{"formula": "Co₅NiCu", "sg": "R3m", "case": "(112̄0) surface, 3.7 Å slab", "xc": "DFT (r2SCAN)", "density of states within about 0.2 eV of the Fermi level [states/eV per atom]": 0.777, "spin polarisation near the Fermi level [%]": -56.22, "largest spin moment on one atom [μB]": 2.122}